## α-sodium metavanadate [C2/c]
r2SCAN+rVV10 results
formation energy: -2.52 eV/atom
measured: formation enthalpy -1147.7 kJ/mol (298 K)

## Zr3Cu4Si4 [Immm]
DFT-PBE results
density ρ: 6.40 g/cm3
ΔE vs. competing phases: -12 meV per atom
cohesive energy: 5.22 eV/atom
DOS at the Fermi level: 0.49 per eV per atom

## YAu4 [I4/m]
DFT-r2SCAN results
net magnetic moment μ: 0.00 μB/atom

## Rb2MgZnF6 [Fm-3m]
DFT-HSE06 results
calculated energy gap: 8.25 eV

## inverse spinel NiFe2O4 [Imma]
PBE+U results
largest local moment: 3.86 Bohr magnetons
net magnetization: 0.31 T
lowest energy among non-FM spin configurations, referenced to FM: -236 meV per magnetic atom
measured: NiFe2O4 (inverse spinel, Fd-3m): ordered moment 4.86 μB (for Fe, tetrahedral A site, neutron diffraction); NiFe2O4 (spinel, Fd-3m): saturation magnetisation 0.34 T (298 K)

## KBaY(BO3)2 [R3m]
DFT-HSE06 results
calculated energy gap: 5.79 eV

## AgFeF4 [Cmcm]
r2SCAN+U results
volume: 13.8 Å³/atom

## Rb3AgO [Pm-3m]
DFT-r2SCAN results
formation energy: -0.58 eV/atom